crystal & space group & system & theory & E_f [eV per atom] & measured \\
\hline
MgS & F-43m, #216 & - & r2SCAN meta-GGA & -1.6 & MgS (Fm-3m): formation enthalpy = -84.39 kcal/mol, or -1.83 eV/atom (298 K) \\
Sr2RhO5 & P21/c, #14 & - & r2SCAN meta-GGA & -1.9 & - \\
PtIn4 & Im-3m, #229 & - & r2SCAN meta-GGA & -0.2 & - \\
MgMnTa2Se6 & P1, #1 & - & r²SCAN+rVV10 & -1.0 & - \\
Y2O3 & R-3c, #167 & - & r2SCAN meta-GGA & -3.8 & Y2O3 (Ia-3): formation enthalpy = -1905.3 kJ/mol (298 K) \\
Co2Rh & Fd-3m, #227 & - & r2SCAN meta-GGA & 0.0 & - \\
Ta2Mn3Fe & P4/mmm, #123 & - & r2SCAN meta-GGA & 0.0 & - \\
Fe2SnGe & P6/mmm & - & r2SCAN meta-GGA & 0.0 & - \\
Mn9Fe & C2/m, #12 & - & r2SCAN meta-GGA & 0.0 & - \\
Ni2Pd2Pt & R-3m & - & r2SCAN meta-GGA & -0.1 & - \\
avicennite (Tl2O3) & - & - & r2SCAN meta-GGA & -0.8 & formation enthalpy = -395 kJ/mol \\
CuPO4 & P21/c, #14 & non-spin-polarized & HSE06 hybrid DFT & -1.4 & - \\
Cu2ZrO3 & Pnna & - & r2SCAN meta-GGA & -2.0 & - \\
Mn2Ni3Si3 & P63/mmc, #194 & - & r2SCAN meta-GGA & -0.4 & - \\
Ti5Ge & P21/m, #11 & - & r2SCAN meta-GGA & -0.3 & - \\
Rh3F4 & R3 & - & r2SCAN meta-GGA & -1.3 & - \\
Mg3FeInN4 & P-42m, #111 & - & r2SCAN meta-GGA & -0.3 & - \\
TiMn3C & P4/nmm, #129 & - & r2SCAN meta-GGA & -0.4 & - \\
Co2GaF7 & P63/mmc, #194 & - & r²SCAN+U & -2.3 & - \\
ZrTa2C2 & R-3m & - & r2SCAN meta-GGA & -0.8 & - \\
Ag4P3 & R-3, #148 & - & r²SCAN+rVV10 & 0.2 & - \\
LuZn3WN5 & Ima2, #46 & - & r2SCAN meta-GGA & -0.7 & - \\
YCoC & P4/mmm, #123 & - & r2SCAN meta-GGA & -0.3 & - \\
ZrGaSi2 & I4/mmm, #139 & - & r2SCAN meta-GGA & -0.3 & - \\
Fe2Ni2PdAs4 & Cm & - & r²SCAN+rVV10 & -0.2 & - \\
MgInF5 & C2/c, #15 & - & r2SCAN meta-GGA & -3.2 & - \\
In2AlAsP2 & P2, #3 & - & r²SCAN+rVV10 & -0.5 & - \\
Sr2TiGeO6 & Fm-3m, #225 & - & r2SCAN meta-GGA & -3.0 & - \\
NiMnTi2O6 & R3, #146 & - & r²SCAN+U & -2.7 & - \\
TiWS4 & Cm, #8 & - & r²SCAN+rVV10 & -1.2 & - \\
NbNi2P2 & P-3m1, #164 & - & r²SCAN+rVV10 & -0.8 & - \\
Bi2Ge2S5 & Pnma, #62 & - & r²SCAN+rVV10 & -0.3 & - \\